Calculated properties

two-step (AB) thermal ALD of W on single-crystal W(110), A = WO$_2$Cl$_2$, B = B$_2$H$_6$ (doses: 10 Pa for 2 s then 100 Pa for 10 s, with 5 s purges) was studied in a mean-field microkinetic model on optB88-vdW//rev-vdW-DF2 (worse than guessing on published processes) (remark: this model missed its lab check; saturation is unsure, as dense layers rebuild the surface; no growth of W, with solid B favoured; that may be false, as this functional puts deposition too far uphill), where its net growth per cycle (GPC) of W at 200 °C equals 0.00 atoms/nm², its net growth per cycle (GPC) of W at 300 °C equals 0.00 atoms/nm² and its net growth per cycle (GPC) of W at 400 °C equals 0.00 atoms/nm².